Simulation summary

DFT (PBE) predicts that D0a Cu$_{3}$Al(100) (4.2 Å slab) has an average nearest-neighbor distance of 2.599 Å, a film thickness (nucleus to nucleus) of 2.193 Å and a closest atom–atom distance of 2.597 Å.
PBE+D4 predicts that CuAg$_{7}$Cd$_{4}$ (space group P$\bar{3}$m1, #164) has a V/N of 18.7 Å³/atom.